According to rev-vdW-DF2, ordered Ga$_{0.5}$Al$_{0.5}$N [R3m, no. 160] (-0.8% equibiaxial strain in (0001)) has a volume of 10.9 Å3/atom.